When the reaction SiH2I2(g) → SiH2I* + I* (dissociative adsorption; SiH2I goes to the Si rest atom and I to the Si adatom) at an adatom and the nearest rest atom (bare Si and bare Si) on 2×2 adatom structure of clean Si(111) (1.54 nm² cell) is calculated with transition-state theory on r2SCAN+rVV10 (remark: this method missed its lab check on barriers), the log10 of the rate constant in s⁻¹ from the adsorbed state at 800 °C is 11.0 and the log10 of the rate constant in s⁻¹ from the adsorbed state at 1000 °C is 11.2.
We ran transition-state theory on rev-vdW-DF2//r2SCAN+rVV10 on the reaction O-AlMe2* + H2O2 → O-AlMe(OOH)* + CH4 (co-reactant's ligand exchange; following O-H* + AlMe3 → O-AlMe2* + CH4; the grafted Al is bonded to one O and one OH of the surface) on α-cristobalite SiO2(101) surface with 4.9 single silanol groups/nm² (1.63 nm² cell) (remark: r2SCAN+rVV10 missed its lab check on barriers) and found that its log10 of the rate constant (s⁻¹) for reaction from the adsorbed state at 300 °C is 7.4 and its log10 of the rate constant (s⁻¹) for reaction from the adsorbed state at 400 °C is 8.2.